First-principles data

With DFT-HSE06, we obtain for F incorporated on the N sublattice in anosovite-type tantalum(V) nitride (Wyckoff position 8f, coordinated by 3 Ta at 2.01 Å on average, all Δμ = 0) (remark: not checked against measurements) a defect formation energy E^f for a mid-gap Fermi level of -4.14 eV, a most stable charge state with the Fermi level at midgap of 2 e and a defect formation energy ΔHD,q (q = +2, EF = EV) of -6.41 eV.